amorphous SiO2 surface at a coverage of 4.1 OH per nm², C atom (in C6H16NSi; bonded to 2 H, N and C; one of 2 alike) of the adsorbed product of the step O-H* + SiMe3(NEt2) → O-SiMe2(NEt2)* + CH4, adsorbate coverage of 0.69 per nm² by PBEsol ΔSCF on r2SCAN+rVV10 geometries (remark: not checked against measurements; one small patch, and a learned potential made the glass; the surface is metastable, as it has a lower form; the product may have lower forms) => core-level C 1s binding-energy shift (relative to C bonded to 2 H, N and C in gaseous SiMe3(NEt2)) -0.12 eV
(110)-oriented ZnF2 surface, ligand transfer F* + B(CH3)3 → CH3* + BF(CH3)2, which hands CH3 to a top Zn atom (originally bonded to 5 F), in-plane supercell area: 1.65 nm2 by transition-state theory on r2SCAN+rVV10 (remark: this method missed its lab check on barriers; the products lie above the transition state) => log10 of the rate coefficient in s⁻¹ for crossing the activation barrier from the adsorbed state, 150 °C 0.2, log10 of the rate coefficient in s⁻¹ for crossing the activation barrier from the adsorbed state, 250 °C 2.5, log10 of the rate coefficient in s⁻¹ for crossing the activation barrier from the adsorbed state, 350 °C 4.1
CH2 on Te's site in free-standing monolayer 2H-MoTe2 by HSE (remark: such values missed their lab check) => (0/-) CTL above the VBM 1.37 eV, (0/-) CTL below the CBM 0.20 eV, ε(0/-1) vs. vacuum -3.85 eV
zinc-blende ZnS in F-43m, Fe on Zn's site, in the growth that favours it most, with chemical potentials relative to the elements of 0 eV for Fe and -0.85 eV for Zn by r2SCAN with HSE06 band edges (remark: not checked against measurements) => E_f(q = +1, EF = E_VBM) -0.82 eV, E_f(q = 0, EF = E_VBM) 0.25 eV, E_f(q = -1, EF = E_VBM) 3.13 eV, midgap formation energy 0.25 eV
gas-phase adduct of CoCl2 with CH3OH preceding protonolysis to Co(CH3O)Cl and HCl, quartet state by ωB97X-D3(BJ) => molar entropy at 298 K and 1 bar referenced to the isolated reactants -120.8 J/(mol K), sum of Hirshfeld atomic charges Σq over the fragment from reactant 1 -0.23 e, integrated spin density on the atoms of reactant 1 2.94
CH3C(CH3)NCCH3* on Al-terminated NiAl(100) by RPBE//rev-vdW-DF2 (remark: the same calculation in rev-vdW-DF2 missed its lab check) => ΔEf (vs. CH4(g), NH3(g), H2(g)) 5.34 eV
amorphous gallium-zinc oxide (1:1 Ga:Zn), O atom (neighbours Ga at 1.81 Å (which has 4 O), Ga at 1.81 Å (4 O), Zn at 2.07 Å (4 O); 3.29 Å from the defect) at an O vacancy (charge +2; the missing O was bonded to 2 Ga and 1 Zn; nearest metals Ga at 1.6 Å, Ga at 2.0 Å, Zn at 2.0 Å, Zn at 3.0 Å and Zn at 3.4 Å) by HSE06 ΔSCF on r2SCAN geometries (remark: not checked against measurements; a learned potential made the glass; includes a lasting rearrangement of the glass; without the cell's charged background, about 0.2 eV higher per unit of positive charge) => O 1s core-level binding energy shift relative to the O average in the defect-free film -0.25 eV
glassy Ga2O3, O atom (bonded to 3 Ga; 2.76 Å from the defect) at an O vacancy holding one H (charge +1; as H on metal; the missing O was bonded to 3 Ga; nearest metals Ga at 1.7 Å, Ga at 2.1 Å, Ga at 2.3 Å, Ga at 3.3 Å and Ga at 3.3 Å) by LAK on r2SCAN geometries (remark: such values missed their lab check; a learned potential made the glass) => ¹⁷O C_Q 5.00 MHz
bilayer of PtSSe (S-Pt-Se from the bottom) on PtSSe (Se-Pt-S from the bottom) in AcB AcB stacking, stacking written from the bottom layer up, anion sites capitalized by optB86b-vdW (remark: not checked against measurements; sensitive to the choice of valence shells) => E − E(AcB CbA) -80.80 meV per unit cell, interlayer gap Δz between the interfacial atomic planes 2.364 angstrom
O vacancy near the interface between amorphous HfO2 and monolayer MoS2, HfO2 on top, 2.1 Å into the amorphous HfO2 from interface 1, total charge +2, reaction: H in the O vacancy + H on a nearby anion → the vacancy + H2 by r2SCAN+rVV10 (remark: one path at one site in one model; only H's modes are counted; not checked against measurements) => zero-point energy contribution to the forward reaction barrier for hydrogen (¹H) -0.127 eV, ΔZPE of the forward barrier for D -0.090 eV, zero-point contribution to the barrier of the back reaction with hydrogen -0.086 eV, ΔE_ZPE,rev (D) -0.061 eV, ΔE_ZPE (reaction, H) -0.042 eV, ZPE correction to ΔE_rxn with D in place of H -0.029 eV
dangling bond of Si3≡Si• type near the Si(001)/Al2O3 interface, 0.5 Å into the Si from interface 2, the lower (001) face of Si against Al2O3, total charge 0, reaction: Si• + NH3 → Si-NH2 + H by RPBE (remark: one path at one site in one model; the bonds that change differ from those named; the end is hardly a minimum; the products have a lower arrangement; not checked against measurements) => energy of the final state with respect to the neutral dangling bond plus free NH3 1.26 eV
ZrN in Fm-3m, under uniaxial tension along [111], all other stress components relaxed by r²SCAN (remark: not checked against measurements; in r2SCAN an instability sets in before the peak) => engineering tensile strain at peak stress 42.5 %
monoclinic HfO2 in P21/c, indium substitutional on hafnium complexed with a niobium substitutional on hafnium (In_{Hf}–Nb_{Hf}), minimum-energy configuration at every charge state by HSE (remark: the supercell may bias an open shell's anisotropy; not checked against measurements) => (+1/0) charge transition level above the VBM at -1.5% hydrostatic volume change 0.398 eV, (+1/0) charge transition level above the VBM at +1.5% hydrostatic volume change 0.418 eV, ε(+1/0) − E_VBM at -2% biaxial (001) strain 0.441 eV, ε(+1/0) − E_VBM at +2% biaxial (001) strain 0.415 eV, (+1/0) charge transition level above the VBM at -1% strain under uniaxial stress along [100] 0.415 eV, (+1/0) charge transition level above the VBM at +1% strain under uniaxial stress along [100] 0.391 eV
pristine molybdenum (110) substrate, surface Mo atom (bonded to 10 Mo, and to O of the adsorbate; 0.1 Å above the adsorbate-free surface's top heavy atom; one of 4 alike) beside intact adsorbed Ti(OiPr)4, adsorbate coverage of 0.65 per nm² by r2SCAN on r2SCAN+rVV10 geometries => ground-state Bader charge of Mo 0.14 e, final-state Bader charge of Mo, including the core-hole charge -0.28 e, max–min spread in initial-state Mo 3d5/2 chemical shifts among like atoms 0.23 eV
one additional Ga atom in an amorphous SiOₓ network with x = 1.75, charge state +1, averaged over cells by PBEsol on r2SCAN geometries (remark: not checked against measurements; the glass is a bond-switching model) => activation barrier for moving 10 Å from the ground-state site 0.53 eV
single Zn adatom at a square-microfacet (A-type) step on the Cu(111) surface by transition-state theory on RPBE with r2SCAN+rVV10's prefactor (remark: the same calculation in r2SCAN+rVV10 missed its lab check on barriers) => hopping rate per path for step descent at 25 °C 5.8e+09 s⁻¹, hopping rate per path for step descent at 100 °C 1.9e+10 s⁻¹, hopping rate per path for step descent at 250 °C 7.6e+10 s⁻¹
the reaction Co(EtCp)2(g) + 5 CH3OH(g) → Co(s) + 7 C2H4(g) + 5 HCHO(g) by rev-vdW-DF2 (remark: this method missed its lab check, putting depositions too far uphill) => reaction energy (electronic) 7.76 eV, Gibbs free energy of reaction at 200 °C and 1 bar partial pressure of each gas 2.32 eV, Gibbs free energy of reaction at 300 °C and 1 bar partial pressure of each gas 1.37 eV, Gibbs free energy of reaction at 400 °C and 1 bar partial pressure of each gas 0.42 eV
the gas-phase abstraction HfF4 + SiCl3 → HfF3 + SiCl3F by ωB97M-V//ωB97X-D3(BJ) => Eckart transmission coefficient for the highest-energy transition state at 100 °C 1, Eckart transmission coefficient for the highest-energy transition state at 200 °C 1, Eckart transmission coefficient for the highest-energy transition state at 300 °C 1, Eckart transmission coefficient for the highest-energy transition state at 400 °C 1
polar orthorhombic (Pca21) HfO2 with La on 6.25% of the cation sites and Ta on 6.25% of the cation sites, (001) film, 0% biaxial strain, Hf28La2Ta2O64 SQS cell, homogeneous polarization switching via the tetragonal phase by HSE06 on r2SCAN+rVV10 geometries (remark: the tetragonal structure is distorted) => calculated Eg (at the transition state) 5.46 eV
interstitial oxygen near the interface between amorphous HfO2 and the underlying amorphous In2O3, inside the amorphous In2O3 film, 1.4 Å off interface 1, +2 state bonded to 2 indium and 1 oxygen, -2 state bonded to 4 indium by HSE (remark: one site in one model; its depth differs with its charge; this method missed its lab check) => isotropic 17O hyperfine splitting constant of the atom bearing the most spin density, in the +1 charge state -50.2 MHz
SiH3CH3(ads) on TiSi2(111) (C54 phase, Si termination) with a precoverage of 8.8 Si/nm², periodic surface cell of 1.36 square nanometres by optB88-vdW//rev-vdW-DF2 (remark: the same calculation in rev-vdW-DF2 missed its lab check on clean surfaces; it binds differently on the clean surface) => E_ads − E_ads(clean surface), positive if weaker 0.05 eV
bare Ag(111), ordered monolayer of the sulfonic acid C18H38O3S (R-SO3H → RSO3* + ½ H2, R = octadecyl), 4.63 molecules per nm², 1 per cell by rev-vdW-DF2 (remark: this kind of calculation missed its lab check; such changes were mostly too negative) => change in work function after coating (Δφ) -1.10 eV
solid Hf(C6H6NO)2(OiPr)2 (C6H6NO has SMILES Cc1cccc([O-])n1), molecular solid, P21/c, 8 f.u. per primitive cell, assumed isostructural with the titanium analogue by rev-vdW-DF2 => mean Hf-O bond length 2.025 angstrom, mean Hf-N bond length 2.333 angstrom, shortest intermolecular O···H distance 2.18 angstrom, minimum intermolecular C–C distance 3.26 angstrom, shortest intermolecular C···H distance 2.70 angstrom, shortest intermolecular Hf···C distance 4.18 angstrom
pristine tungsten (110) substrate, surface W atom (bonded to 10 W, and to Si and Cl of the adsorbate; 0.1 Å above the adsorbate-free surface's top heavy atom) beside reacted SiH3Cl (split into SiH3 (on W) and Cl (on W)), adsorbate coverage of 0.88 per nm² by RPBE ΔSCF on r2SCAN+rVV10 geometries (remark: its lab check passed, but had no case like this; other products may be lower) => W 4f7/2 BE (vs. EF, one-point calibration to experiment) 31.23 eV, ΔEB(W 4f7/2) relative to the substrate line -0.16 eV